- CoAgAl<sub>6</sub> [#148]: HSE06 hybrid DFT density of states within about 0.2 eV of the Fermi level 0.324 states/eV per atom
- ZrRuSi [P-62m]: r2SCAN meta-GGA density of states within about 0.2 eV of the Fermi level 0.428 states/eV per atom
- Ca<sub>2</sub>Au<sub>4</sub>GaGe<sub>3</sub> [#115], ε_[001] = -0.5%, uniaxial: r2SCAN meta-GGA density of states within about 0.2 eV of the Fermi level 0.396 states/eV per atom
- ScRhPtSn [I-4m2]: DFT-LDA density of states within about 0.2 eV of the Fermi level 0.481 states/eV per atom, mean Fermi velocity 2.715 10⁵ m/s
- Au5In2Sn2 [P-3m1], at 2 GPa: DFT-LDA (remark: doubtful: it relaxed to a cell whose proportions differ from the given one's by over 8%) density of states within about 0.2 eV of the Fermi level 0.308 states/eV per atom
- SrAuPb<sub>2</sub>Ge [#107]: HSE06 hybrid DFT density of states within about 0.2 eV of the Fermi level 0.323 states/eV per atom
- Mo<sub>3</sub>Ni<sub>5</sub> [#25]: WC density of states within about 0.2 eV of the Fermi level 1.176 states/eV per atom
- LuFe<sub>2</sub>CoC [#123]: HSE06 hybrid DFT density of states within about 0.2 eV of the Fermi level 0.311 states/eV per atom, spin polarisation near the Fermi level -75.31 %, largest spin moment on one atom 2.745 μB